Simulation summary

Task: estimate the rVV10 result for MoO3-II [P21/m] (-0.8% uniaxial strain along [010]).
Answer: energy relative to the unstrained cell 0.529 meV/atom and uniaxial stress, positive in tension -1.646 GPa

Task: estimate the EAM (force field) result for orthorhombic ordered W$_{0.5}$Mo$_{0.5}$ [Cmmm] (-2.4% biaxial strain in the (001) plane).
Answer: lowest optical phonon at the zone centre (negative if imaginary) 141.7 cm⁻¹

Q: What does PBE+D3(BJ) give for rhombohedral Sc$_2$SeTe$_2$ [R3m]?
A: The hole mass (harmonic mean over directions) is 0.251 m_e, the shear modulus (Hill average) is 21.55 GPa, the Young's modulus (Hill average) is 53.79 GPa, the elastic constant C11 is 83.98 GPa and the elastic constant C12 is 21.44 GPa.

Q: What does DFT (PBEsol) give for tetragonal ordered Ge$_{0.5}$Si$_{0.5}$O$_2$ [I4$_1$md] (+1% biaxial strain in the (001) plane)?
A: The energy relative to the unstrained cell is 1.938 meV/atom and the mean in-plane stress, positive in tension is 4.025 GPa.

Task: estimate the DFT (PBEsol) result for cubic WSi$_2$ (tungsten silicide) [Fm-3m] (remark: doubtful).
Answer: mean Fermi velocity 4.793 10⁵ m/s

Task: estimate the DFT (r2SCAN) result for tetragonal barium dioxide.
Answer: calculated band gap 2.69 eV

Q: What does PET-OMAD-S (machine-learned potential) give for Hf2ZrGeSi2N8 [C2] (+2% uniaxial strain along [010], other dimensions held)?
A: The energy relative to the unstrained cell is 3.943 meV/atom and the uniaxial stress, positive in tension is 5.246 GPa.

Task: estimate the BLYP result for cubic Cd$_3$ZnN [Pm-3m].
Answer: formation energy 0.39 eV/atom